DFT results

YSc3InN5 in Cm, +2% equibiaxial strain in (010), other strain components zero by DFT (PBEsol) (remark: doubtful) -> E_strained − E_unstrained 13.00 meV atom⁻¹